First-principles data

We ran LAK on r²SCAN geometries on a Zn atom (bonded to 4 O; 3.98 Å from the defect) at an O vacancy holding one H (charge +1; as H on metal; the missing O was bonded to 2 In and 1 Ga; nearest metals Ga at 1.8 Å, In at 2.3 Å, In at 2.7 Å, Zn at 3.2 Å and In at 3.5 Å) in underdense amorphous InGaZnO4 of density 4.75 g/cm³ (remark: such values missed their lab check; a learned potential made the glass) and found that its ⁶⁷Zn quadrupolar coupling constant C_Q is 30.8 MHz. We ran B3LYP-D4/C-PCM on the intermediate in the aqueous cleavage of the Ge-H bond of Ge(GeH3)2F-H (a cluster model of germanium) by F⁻ (3 further explicit waters, etchant at 1 mol/L, associative path; at this point: adduct) and found that its Ge(central)–H(leaving) bond length is 1.540 Å. We ran detailed balance with unit sticking on optB88-vdW//rev-vdW-DF2 on adsorbed TiBr3 on the Al-terminated γ-TiAl(110) surface (remark: the same calculation in rev-vdW-DF2 missed its lab check on binding energies) and found that its common logarithm of the desorption rate coefficient k_des in s⁻¹ at 200 °C is -11.5, its common logarithm of the desorption rate coefficient k_des in s⁻¹ at 300 °C is -6.4 and its common logarithm of the desorption rate coefficient k_des in s⁻¹ at 400 °C is -2.9. We ran rev-vdW-DF2//r²SCAN+rVV10 on the Cl atom adsorbed on pristine Ge(100) in the p(2×2) buckled-dimer reconstruction (adsorbate loading of 0.78 per nm²) (remark: the same calculation in r2SCAN+rVV10 missed its lab check) and found that its adsorption energy, defined as E(adsorbate/surface) − E(surface) − E(free adsorbate) is -3.20 eV and its adsorption energy using one-half the total energy of free Cl2 as the zero is -1.78 eV. When the band of the symmetric N-H stretch of weakly hydrogen-bonded NH2 bonded to Si (one mode per cell) at the reacting site after the step N-H* + SiMe2(NMe2)2 → N-SiMe2(NMe2)* + HNMe2 on β-Si3N4(0001) functionalized with NH2 at 6.0/nm² and NH at 6.0/nm² (simulation cell of 1.5 nm²) is calculated with r²SCAN+rVV10 (remark: the product may have lower forms), the mean length of the bonds involved in the stretch is 1.013 Å, the Cartesian spring constant between the bonded atoms along the internuclear axis is 41.1 eV/Å² and the hydrogen-bonding distance r(H···N) is 2.29 Å. When a Na dopant on a Ga site (Na_Ga) in alpha-GaN (-2 charge state, 1 × 10²⁰ defects per cm³, at 300 K within the relaxation time approximation, excluding scattering by free carriers) is calculated with r²SCAN + T-matrix and Boltzmann transport (remark: this method missed its lab check on dopants that give free carriers; the defect's scattering is probably a little low), the frequency up to which the spectral thermal conductivity integrates to 50% of κ_lat is 2.4 THz and the MFP at the 50% point of the phonon thermal conductivity accumulation function is 520 nm. We ran transition-state theory on r²SCAN+rVV10 on the reaction [C6H6N]* + Hf(MeCp)2Me2 → Me* + [C6H6N]Hf(MeCp)2Me (Hf(MeCp)2Me2 = dimethylbis(methylcyclopentadienyl)hafnium) at a full inhibitor layer of aniline (bound by aniline + OH* → C6H6N* + H2O; 4.2 per nm²), less one molecule per cell, on amorphous HfO2 with 6.7 OH/nm² (surface cell area 1.19 nm², p = 10 Pa) (remark: not checked against measurements; one patch of a glass that a learned potential made; with estimated vibrations) and found that its Arrhenius activation energy for desorption of the gaseous product at 250 °C is 1.12 eV, its log10 of the pre-exponential factor for product desorption in s⁻¹ at 250 °C is 19.9 and its common logarithm of k_des in s⁻¹ for the volatile product at 250 °C is 9.0. When a freestanding 0.67-nm-thick (111)-oriented thin film of Ir (Fm-3m) (3 atomic planes, ordered array of 7.8 H adatoms per nm² on the upper surface, at 300 K, current flow in the [10-1] direction) is calculated with PBEsol + non-self-consistent spin-orbit coupling on rescaled r²SCAN geometries (remark: not checked against measurements), the Sharvin conductance per unit width is 12.0 G₀/nm, the conductance per unit cross-section in the ballistic limit is 1.40 ×10¹⁵ S/m², the bulk-normalized ballistic conductance per area is 0.720, the electrical conductivity normalized to the bulk value for the same constant relaxation time is 0.493 and the ballistic conductance relative to the clean film along the same crystal direction is 0.691.